Simulation summary

When monoclinic HfNbFeSi2 (space group C2/m) is calculated with DFT-r2SCAN, the sizes of spin moments (with spin-orbit coupling, Fe) is 1.22 μB.
We ran DFT-r2SCAN on triclinic SrGa (space group P-1) and found that its plasma frequency is 2.41 eV, its rms Fermi velocity is 3.42 ×10⁵ m/s, its resistivity times mean free path is 30.8 ×10⁻¹⁶ Ω m², its lowest plasma frequency is 2.09 eV, its highest plasma frequency is 2.67 eV and its resistivity times mean free path along best axis is 25.0 ×10⁻¹⁶ Ω m².
When hexagonal Au6Ga2Al (space group P-62m) is calculated with DFT-r2SCAN, the states at the Fermi level is 0.28 per eV per atom.
We ran DFT-r2SCAN on orthorhombic U2CoC2H (space group Immm) and found that its mean Bader basin volume (U) is 17.5 Å³, its mean Bader basin volume (Co) is 12.3 Å³, its mean Bader basin volume (C) is 11.8 Å³ and its mean Bader basin volume (H) is 4.3 Å³.
When orthorhombic AgAu3Zn2 (space group Cmmm) is calculated with DFT-r2SCAN, the mean interband ε2 from 800 to 2500 nm is 36.
When YSc3C2Se2 (space group P3m1) is calculated with DFT-r2SCAN, the mean Bader charge (Y) is 1.82 e, the mean Bader charge (Sc) is 1.76 e, the mean Bader charge (C) is -2.21 e and the mean Bader charge (Se) is -1.34 e.
We ran DFT-r2SCAN on tetragonal Ba5Pt2In (space group I4/mcm) and found that its magnetisation is 0.010 T and its spin polarisation at Fermi level is 4 %.
When tetragonal Nb2CoIr9 (space group P4/mmm) is calculated with DFT-r2SCAN, the largest spin moment within a sphere is 2.24 μB.
When triclinic C6H3ONCl4 (space group P-1) is calculated with r2SCAN+rVV10, the mean Bader charge (C) is 0.41 e, the mean Bader charge (H) is 0.26 e, the mean Bader charge (O) is -1.19 e, the mean Bader charge (N) is -1.33 e and the mean Bader charge (Cl) is -0.18 e.
When triclinic C38H30S2 (space group P-1) is calculated with r2SCAN+rVV10, the elastic constant (C45) is 0.8 GPa, the elastic constant (C46) is 1.2 GPa and the elastic constant (C56) is -2.0 GPa.
When orthorhombic BaCo2Al5 (space group Immm) is calculated with DFT-r2SCAN, the volume is 19 Å³ per atom.
We ran DFT-r2SCAN on marcasite-type CrSb2 and found that its states at the Fermi level per eV per atom of its element (Cr 3d) is 0.38, its states at the Fermi level per eV per atom of its element (Sb 5s) is 0.007 and its states at the Fermi level per eV per atom of its element (Sb 5p) is 0.16.